HfO2 [Pca21], Ag on Hf's site by r²SCAN with HSE06 band edges (remark: less sure for a partly filled d or f shell; the host's gap may be too narrow) => (0/-) thermodynamic transition level above the valence band edge 1.34 eV, (0/-) thermodynamic transition level below the conduction band edge 4.74 eV, (-/2-) thermodynamic transition level above the valence band edge 2.00 eV, (-/2-) thermodynamic transition level below the conduction band edge 4.08 eV, (2-/3-) thermodynamic transition level above the valence band edge 3.03 eV, (2-/3-) thermodynamic transition level below the conduction band edge 3.06 eV